First-principles data

Task: estimate the r2SCAN result for MoReB4 in No. 187.
Answer: G-modulus 259 GPa and E-modulus 614 GPa